compound & case & functional & remark & result \\
\hline
bixbyite Y$_2$O$_3$ & Sn at the Y position, on the Y site with 6 O neighbours at a mean 2.28 Å, net spin 0 μB at charge +1 and 1 μB at charge 0 & DD-r²SCAN & one charge is never the lowest (negative U); the host also self-traps holes; such values missed their lab check & PL FWHM (0 K, hole capture, initial charge 0) 0.70 eV \\
4H-SiC & pair made of a native C interstitial and Mg at the Si position, on the quasi-cubic site of Si, net spin 1 μB at charge +1 and 0 μB at charge 0, in a metastable form at charge +1 & HSE & such values missed their lab check & PL band width W(0 K) for electron capture by the +1 state 0.40 eV \\